Formula & Space group & System & Functional & Remark & Solution energy without ZPE correction [eV] & Zero-point-corrected dissolution energy (zero-point term from r²SCAN) [eV] \\
\hline
rhodium & Fm3̄m & point defect Brᵢ, ground-state site, Br–Rh coordination number 6, bromine uptake from HBr with H₂ evolution & r²SCAN+rVV10 on rescaled r²SCAN geometries & not checked against measurements; the small cell strains the interstitial, raising its energy & 7.61 & 7.63 \\